{"compound": "C2 Ga1 Ti4", "space_group": "Cmcm, #63", "system": "point defect Ga_Ti^× (14-fold site), 42-atom cell, from the pure elements", "method": "r²SCAN", "defect formation enthalpy ΔHf [eV]": 1.89}
{"compound": "Ge2 La1 Pd1 Zn1", "space_group": "I-4m2, #119", "system": "point defect Zn_Pd^×, 25-atom cell, from the pure elements", "method": "optPBE-vdW", "remark": "doubtful: it includes the strain energy of another functional's geometry", "defect formation enthalpy ΔHf [eV]": 1.14}
{"compound": "Ga3 Mg1 Pt4 Sr2", "space_group": "P-4m2, #115", "system": "point defect Pt_Ga^× (8-fold site), 40-atom cell, from the pure elements", "method": "PBEsol", "defect formation enthalpy ΔHf [eV]": 0.48}
{"compound": "S1 Sb6 Te8", "system": "point defect S_Sb^× (site 3 of 3) in a sheet, 30-atom cell, from the pure elements", "method": "r²SCAN", "defect formation enthalpy ΔHf [eV]": 1.53}
{"compound": "Cl6 Cs2 Mn1 Tl1", "space_group": "Fm-3m, #225", "system": "point defect V_Mn^×, 40-atom cell, from the pure elements", "method": "SevenNet-l3i5 (machine-learned potential)", "defect formation enthalpy ΔHf [eV]": 3.07}
{"compound": "Hg1 K2 Se4 Sn1", "space_group": "I-42m, #121", "system": "point defect V_K^×, 32-atom cell, from the pure elements", "method": "HSE06", "remark": "doubtful: it includes the strain energy of another functional's geometry", "defect formation enthalpy ΔHf [eV]": 3.55}
{"compound": "Cu1 Pd2 Sn1", "space_group": "P4/mmm, #123", "system": "point defect V_Cu^×, 32-atom cell, from the pure elements", "method": "PET-OMat-S (machine-learned potential)", "defect formation enthalpy ΔHf [eV]": 0.42}
{"compound": "Al3 Ga3 P1 Sb5", "space_group": "Pmm2, #25", "system": "point defect V_Sb^× (site 3 of 5), 24-atom cell, from the pure elements", "method": "HSE06", "remark": "doubtful: it includes the strain energy of another functional's geometry", "defect formation enthalpy ΔHf [eV]": 3.23}
{"compound": "CaCuSn", "space_group": "P31m", "system": "neutral Ca interstitial, 27-atom cell, from the pure elements", "method": "r2SCAN+SOC", "remark": "doubtful: it includes the strain energy of another functional's geometry", "defect formation enthalpy ΔHf [eV]": 2.18}
{"compound": "Cu4TeSe5", "space_group": "Pmmn", "system": "neutral Te vacancy, 40-atom cell, from the pure elements", "method": "HSE06", "remark": "doubtful: it includes the strain energy of another functional's geometry", "defect formation enthalpy ΔHf [eV]": 0.21}
{"compound": "Al2 As1 Ga2 P3", "space_group": "C2, #5", "system": "point defect V_Al^×, 32-atom cell, from the pure elements", "method": "r²SCAN", "remark": "doubtful: it includes the strain energy of another functional's geometry", "defect formation enthalpy ΔHf [eV]": 5.04}
{"compound": "Ba1 P2 Pt2", "space_group": "I4/mmm, #139", "system": "point defect P_Pt^×, 25-atom cell, from the pure elements", "method": "r2SCAN+SOC", "defect formation enthalpy ΔHf [eV]": 0.42}